Simulation summary

Formula & Case & Functional & Remark & Result \\
\hline
SiH3(NEt2) adsorbed on β-Si3N4(0001) with 6.0 NH2 and 6.0 NH per nm² & not dissociated, surface concentration 0.67E14 cm-2 & HSE06-D3//r2SCAN+rVV10 & not checked against measurements & binding energy to the surface (negative if bound) -0.59 eV \\
EtOH adsorbed on fluorinated wurtzite ZnO(10-10), with 11.9 F per nm² & not dissociated, surface concentration 0.75E14 cm-2 & RPBE-D3//r2SCAN+rVV10 & not checked against measurements; the surface is metastable, as it has a lower form & binding energy to the surface (negative if bound) -0.89 eV \\
BH2OCH(CH2N(CH3)2)(CH3) adsorbed on Ni(111) & - & RPBE//rev-vdW-DF2 & the same calculation in rev-vdW-DF2 missed its lab check & ΔE$_{ads}$ (negative for stable adsorption) 0.00 eV; formation energy relative to BH$_{3}$(g), H$_{2}$O(g), CH$_{4}$(g), NH$_{3}$(g) and H$_{2}$(g) 4.10 eV \\
CoCl2 adsorbed on Al/Co-terminated CoAl(110) & - & r2SCAN+rVV10//rev-vdW-DF2 & the same calculation in rev-vdW-DF2 missed its lab check; the energy of spin polarization is rev-vdW-DF2's; the slab's lower magnetic state isn't used & ΔE$_{ads}$ (negative for stable adsorption) -2.42 eV; reaction energy of formation from solid cobalt, gaseous HCl and gaseous H$_{2}$ -1.51 eV \\
Al(iPr)3 adsorbed on α-cristobalite SiO2(101) with 4.9 single silanols per nm² & not dissociated, surface concentration 0.61E14 cm-2 & ωB97M-V//r2SCAN+rVV10 & the same calculation in r2SCAN+rVV10 missed its lab check & binding energy to the surface (negative if bound) -1.47 eV \\
CF on NH-terminated TiN(111), with 1 ML NH in the next-layer N sites & not dissociated, surface concentration 1.08E14 cm-2 & vdW-DF2 & not checked against measurements; an idealized termination; at best metastable, as a reacted form is lower in r2SCAN+rVV10; a bond of the surface opens & binding energy to the surface (negative if bound) -2.41 eV \\
SiI4 adsorbed on Ru(0001), with a full layer of H in fcc hollows & coverage 0.99 per nm², intact & rev-vdW-DF2 & not checked against measurements; at best metastable, as a reacted form is lower in r2SCAN+rVV10 & binding energy to the surface (negative if bound) -0.56 eV \\
adsorbed N$_{2}$O on bare Ti(0001) & not dissociated, surface concentration 0.84E14 cm-2 & vdW-DF2 & the same calculation in r2SCAN+rVV10 missed its lab check; at best metastable, as a reacted form is lower in r2SCAN+rVV10 & binding energy to the surface (negative if bound) -4.26 eV \\
C$_{2}$H$_{4}$ on the fully Si–OH terminated 4H-SiC(0001) surface & not dissociated, surface concentration 1.02E14 cm-2 & RPBE-D3//r2SCAN+rVV10 & not checked against measurements; an idealized termination & binding energy to the surface (negative if bound) -0.22 eV \\
NH$_{3}$ adsorbed on Si(100)-(2×1) with one OH and one H per dimer, all OH on the same side of the row & not dissociated, surface concentration 0.85E14 cm-2 & HSE06-D3//r2SCAN+rVV10 & not checked against measurements & binding energy to the surface (negative if bound) -0.71 eV \\
Rh(C2H4)2(acac) adsorbed on Rh(211) precovered with 11.2 B per nm² & 1.78 nm² cell, acac: acetylacetonate & optB88-vdW//rev-vdW-DF2 & the same calculation in rev-vdW-DF2 missed its lab check on clean surfaces & ΔE$_{ads}$ (negative for stable adsorption) -2.81 eV \\
N$_{2}$H$_{4}$ on mono-H-terminated Ge(100)-(2×1), both dimer atoms carrying one H each & not dissociated, surface concentration 0.78E14 cm-2 & ωB97M-V//r2SCAN+rVV10 & not checked against measurements & binding energy to the surface (negative if bound) -0.35 eV \\
AlMe2Cl adsorbed on amorphous HfO2 with 6.7 OH per nm² & not dissociated, surface concentration 0.84E14 cm-2 & RPA@PBEsol//r2SCAN+rVV10 & not checked against measurements; one small patch, and a learned potential made the glass; counts from the monomer, though the vapour can be largely dimers & binding energy to the surface (negative if bound) -1.92 eV \\
Si$_{2}$H$_{6}$ on the Si-terminated tetragonal MoSi$_{2}$(112) surface at an initial Mo coverage of 19.4 atoms/nm² & surface cell area 1.24 nm² & r2SCAN+rVV10//rev-vdW-DF2 & the same calculation in rev-vdW-DF2 missed its lab check on clean surfaces; the surface itself rearranges; the layer rearranges into a lower form than its reference; an adsorbed state may be short-lived; it may split as it lands & ΔE$_{ads}$ (negative for stable adsorption) -3.57 eV \\
TiCl$_{4}$ adsorbed on bare bixbyite-structured In$_{2}$O$_{3}$(111) & not dissociated, surface concentration 0.56E14 cm-2 & rev-vdW-DF2//r2SCAN+rVV10 & not checked against measurements; partly dissociated, with a bond stretched by over 18%; at best metastable, as a reacted form is lower in r2SCAN+rVV10; a bond of the surface opens & binding energy to the surface (negative if bound) -1.95 eV \\
Zr(OtBu)4 adsorbed on hydroxylated α-Al2O3(0001), with 15.3 bridging OH per nm² & coverage 0.73 per nm², intact & RPBE-D3//r2SCAN+rVV10 & not checked against measurements & binding energy to the surface (negative if bound) -1.23 eV \\
HMe-amd adsorbed on Sc/Si-terminated ScSi(010) (axes c < a < b) & HMe-amd: N,N'-dimethylacetamidine & RPBE//rev-vdW-DF2 & the same calculation in rev-vdW-DF2 missed its lab check; the program warned about an electronic state & ΔE$_{ads}$ (negative for stable adsorption) -0.56 eV; E$_{f}$ [CH$_{4}$(g)/NH$_{3}$(g)/H$_{2}$(g) reference] 4.76 eV \\
CO on Co/Si-terminated CoSi(100) with 8.5 preadsorbed SiCl per nm² & surface cell area 1.17 nm² & optB88-vdW//rev-vdW-DF2 & the same calculation in rev-vdW-DF2 missed its lab check on clean surfaces; the layer rearranges into a higher form than its reference, and a lower one may exist; the search may have missed a lower arrangement of the layer & ΔE$_{ads}$ (negative for stable adsorption) -1.26 eV; adsorption energy penalty vs. the clean surface (positive = weaker binding) 0.79 eV \\
SiCl4 adsorbed on fluorinated bixbyite Y2O3(111), with 9.3 F per nm² & coverage 0.52 per nm², intact & r2SCAN+rVV10 & not checked against measurements; partly dissociated, with a bond stretched by over 18%; one of several forms of this termination & binding energy to the surface (negative if bound) -1.89 eV \\
MeCpH adsorbed on Si-terminated PtSi(011) (axes b < a < c) & MeCpH: 1-methylcyclopentadiene & optB88-vdW//rev-vdW-DF2 & the same calculation in rev-vdW-DF2 missed its lab check & ΔE$_{ads}$ (negative for stable adsorption) -2.18 eV; formation energy relative to CH$_{4}$(g) and H$_{2}$(g) 4.27 eV \\
NH$_{3}$ + bare rutile TiO$_{2}$(110) system & not dissociated, surface concentration 0.87E14 cm-2 & r2SCAN+rVV10 & depends on the slab's thickness & binding energy to the surface (negative if bound) -1.42 eV \\
enol of 2,4-pentanedione on the clean molybdenum (110) surface & not dissociated, surface concentration 0.89E14 cm-2 & rev-vdW-DF2 & the same calculation in r2SCAN+rVV10 missed its lab check & binding energy to the surface (negative if bound) -2.56 eV \\
NH2 adsorbed on amorphous InGaZnO4 with 6.9 OH per nm² & coverage 0.86 per nm², intact & r2SCAN+rVV10 & not checked against measurements; one small patch, and a learned potential made the glass; the surface is metastable, as it has a lower form; a bond of the surface opens & binding energy to the surface (negative if bound) -0.99 eV \\
benzotriazole adsorbed on bare monoclinic ZrO2(-111) & coverage 0.75 per nm², intact & RPBE-D3//r2SCAN+rVV10 & - & binding energy to the surface (negative if bound) -1.28 eV \\